Computed values

HSE06 hybrid DFT run on MgAg₈Sn₂ (C2/m) finished: theoretical band gap = 0.0 eV
DFT-LDA run on VMo₂CrN₄ (P-6m2) finished: theoretical band gap = 0.0 eV
HSE06 hybrid DFT run on ordered In₀.₆Ga₀.₄As₀.₂Sb₀.₈ (Imm2), (100) slab, thickness t = 6.7 Å finished: theoretical band gap = 0.5 eV
HISS run on ordered Mg₀.₂Hg₀.₄Zn₀.₄Te (Imm2), (100) slab, thickness t = 8.9 Å finished: theoretical band gap = 2.0 eV
r2SCAN+rVV10 run on MnNi₄Si₂Ge₄ (I-42m) finished: theoretical band gap = 0.0 eV
DFT (PBEsol) run on CoCu₄Al₅ (C2/m) finished: theoretical band gap = 0.0 eV
PBEsol+DMFT run on LaLuCu₂O₆ (R32) finished: theoretical band gap = 0.0 eV
HSE06 hybrid DFT run on ordered AlP₀.₆As₀.₄ (Cm), (010) slab, thickness t = 3.9 Å finished: theoretical band gap = 2.9 eV